When P_In in InAs (net charge +2 per defect, number density 1 x 10^20/cm^3, scattering by free charge carriers excluded) is calculated with r²SCAN + T-matrix and Boltzmann transport (remark: this method missed its lab check on dopants that give free carriers; the defect's scattering is probably a little low; the host's gap nearly or wholly closes in this functional), the lattice thermal conductivity at 200 K is 23.5 W/(m K), the lattice thermal conductivity at 400 K is 12.3 W/(m K) and the lattice thermal conductivity at 600 K is 8.04 W/(m K).

When the intermediate in the aqueous cleavage of the Si-C bond of Si(OH)F2-CH2SiH3 (a cluster model of SiC or SiCO) by acid hydrolysis with H3O⁺ (3 further explicit waters, etchant at 1 mol/L, associative path; at this point: adduct) is calculated with ωB97M-V/SMD//B3LYP-D4 (remark: a structure keeps a stray imaginary mode), the Si-C Wiberg bond order (bond to the leaving group) is 0.79, the intrinsic atomic orbital charge on the central Si is 1.90 e and the intrinsic atomic orbital charge on the leaving C is -1.13 e.

We ran rev-vdW-DF2 on the transition state for F diffusion into Si-terminated Mo3Si(110) (θ_F = 1.5 atoms/nm², between the lowest surface minimum and the lowest subsurface minimum at depth ≤ 2.15 Å) (remark: the saddle leads to a state with a displaced host atom) and found that its largest displacement of a host atom is 1.39 Å and its strain energy of the host lattice is 2.95 eV.

We ran r²SCAN-D4/SMD//B3LYP-D4 on H2F3⁻-mediated Si–N bond breaking in the Si(OH)3-N(SiH3)2 cluster model of silicon nitride in water (associative attack at 1 molar etchant, with 3 more water molecules included explicitly) (remark: this method missed its lab check) and found that its Gibbs energy of the product complex relative to the separated reactants (25 °C) is -34.9 kJ/mol.

We ran r²SCAN+rVV10 on one HF molecule in densified a-SiO2 (site of lowest insertion energy in one supercell, nearest atom of the unperturbed glass 2.58 Å from its center, tightest contact H–O 1.66 Å) (remark: not checked against measurements; the glass is a bond-switching model) and found that its solution energy (from the free gas, negative if bound) is -0.53 eV and its zero-point correction to the solution energy is 0.08 eV.

We ran CCSD(T)//ωB97X-D3(BJ) on the gas-phase dissociative electron attachment e⁻ + SiH3(OSiMe3) → SiH2(OSiMe3)⁻ + H (remark: not checked against measurements) and found that its thermochemical threshold energy at 0 K is 2.61 eV.

We ran a collision-limit estimate on PBE0-D3(BJ) on the gas-phase reaction Ta(CF3)Cl4 → Ta(CF3)Cl3 + Cl (remark: not checked against measurements) and found that its log10 of an upper bound on the high-pressure rate constant in s⁻¹ (200 °C) is -22.4, its log10 of an upper bound on the high-pressure rate constant in s⁻¹ (300 °C) is -15.5 and its log10 of an upper bound on the high-pressure rate constant in s⁻¹ (400 °C) is -10.7.

When the gas-phase reaction SiCl3(CH2CH2CH3) + Si(NH2)(OSiH3)3 → SiCl2(NH2)(CH2CH2CH3) + SiCl(OSiH3)3 (second reactant: a molecular model of an amino group on oxide; surface modeled: silicon oxynitride) is calculated with ωB97M-V//ωB97X-D3(BJ) (remark: not checked against measurements), the transition-state enthalpy at 298 K (relative to the separated reactants, singlet path, step 1 of 2) is 40.5 kJ/mol.

When the gas-phase dissociation InH3(py) → InH3 + pyridine (py: pyridine) is calculated with ωB97M-V//ωB97X-D3(BJ) (remark: not checked against measurements), the bond dissociation energy at 0 K is 0.80 eV.

We ran r²SCAN on an O atom (bonded to 2 In and 1 Ga at 1.83 to 2.07 Å) in In-Ga-O in the amorphous phase (In:Ga at. ratio 3:1) (non-defective cell, melt-quench realization 4) (remark: such values missed their lab check; a learned potential made the glass) and found that its quadrupole coupling C_Q of ¹⁷O is 5.57 MHz and its field-gradient asymmetry η is 0.35.

We ran B2GP-PLYP-D3(BJ)//ωB97X-D3(BJ) on the gas-phase ion-pair formation e⁻ + CrS → Cr⁺ + S⁻ + e⁻ (remark: not checked against measurements) and found that its thermochemical threshold energy at 0 K is 7.72 eV.

When La on Ti's site in a stack of orthorhombic Hf0.5Zr0.5O2 between TiN(111) electrodes with 5.6 more O per nm² (in the electrode's outer plane at interface 1, at a site bonded to 3 N + 3 O, 6.3×10¹³ per cm²) is calculated with LAK (remark: one site in one model; the oxide holds a little charge at the Fermi level; only its sign was checked against measurements), the shift of the electron barrier (positive if the effective work function rises) is 0.17 eV.